First-principles data

1. Co3FeLa4Si4 (I-42m, tetragonal): SevenNet-l3i5 (machine-learned potential) C44 22.15 GPa
2. NaY3S3TeSe (P-6): SevenNet-0 (machine-learned potential) C44 3.64 GPa, VRH Poisson's ratio 0.422, longitudinal sound velocity vl (polycrystalline) 3.625 km/s, polycrystalline shear wave velocity 1.334 km/s, Debye temperature derived from elastic moduli 132.4 K
3. MgZn2S2Se (P3m1): SevenNet-l3i5 (machine-learned potential) C44 16.32 GPa, VRH Poisson's ratio 0.344, longitudinal sound velocity vl (polycrystalline) 4.904 km/s, polycrystalline shear wave velocity 2.390 km/s, Debye temperature derived from elastic moduli 284.0 K
4. rhombohedral FLaO: PET-OMAD-S+D3(BJ) (machine-learned potential) C44 73.31 GPa, VRH Poisson's ratio 0.212, longitudinal sound velocity vl (polycrystalline) 6.222 km/s, polycrystalline shear wave velocity 3.760 km/s, Debye temperature derived from elastic moduli 490.8 K
5. TiCuNiAl (P4mm): PET-OMat-S (machine-learned potential) C44 90.12 GPa, VRH Poisson's ratio 0.394
6. ordered In0.25Ga0.75Te0.5Se0.5 (P3m1, trigonal): LDA (remark: doubtful) C44 10.65 GPa, VRH Poisson's ratio 0.257
7. GeNb (Fm-3m, cubic): PBEsol C44 23.02 GPa, VRH Poisson's ratio 0.336, longitudinal sound velocity vl (polycrystalline) 5.449 km/s, polycrystalline shear wave velocity 2.706 km/s, Debye temperature derived from elastic moduli 347.9 K
8. FeNiSn2 (P6/mmm): PET-OMat-S (machine-learned potential) C44 47.86 GPa, VRH Poisson's ratio 0.292, longitudinal sound velocity vl (polycrystalline) 4.418 km/s, polycrystalline shear wave velocity 2.393 km/s, Debye temperature derived from elastic moduli 304.5 K
9. Al3Mo (I4/mmm, tetragonal): r2SCAN C44 99.83 GPa
10. Cs2IPRb2 (R-3m, rhombohedral): LDA (remark: doubtful) C44 4.40 GPa, VRH Poisson's ratio 0.344, longitudinal sound velocity vl (polycrystalline) 2.139 km/s, polycrystalline shear wave velocity 1.042 km/s, Debye temperature derived from elastic moduli 94.88 K
11. InBNP (P3m1): PBEsol C44 48.85 GPa, VRH Poisson's ratio 0.263, longitudinal sound velocity vl (polycrystalline) 6.793 km/s, polycrystalline shear wave velocity 3.852 km/s, Debye temperature derived from elastic moduli 532.8 K
12. NbO6RuSr2 (P4/mmm, tetragonal): SevenNet-0 (machine-learned potential) C44 48.42 GPa
13. Ti2Cr2AlN3 (P63mc): MACE-MPA-0 (machine-learned potential) C44 121.5 GPa, VRH Poisson's ratio 0.263, longitudinal sound velocity vl (polycrystalline) 7.902 km/s, polycrystalline shear wave velocity 4.479 km/s, Debye temperature derived from elastic moduli 678.8 K
14. PTa (P-6m2, hexagonal): PET-OMAD-S (machine-learned potential) C44 190.8 GPa, VRH Poisson's ratio 0.262, longitudinal sound velocity vl (polycrystalline) 5.527 km/s, polycrystalline shear wave velocity 3.139 km/s, Debye temperature derived from elastic moduli 417.1 K
15. Mg6SSe5 (R3, rhombohedral): SevenNet-l3i5 (machine-learned potential) C44 16.15 GPa, VRH Poisson's ratio 0.331, longitudinal sound velocity vl (polycrystalline) 4.816 km/s, polycrystalline shear wave velocity 2.422 km/s, Debye temperature derived from elastic moduli 271.9 K
16. ordered Ga0.5Al0.5As0.25Sb0.75 (R3m, rhombohedral): PBEsol C44 26.41 GPa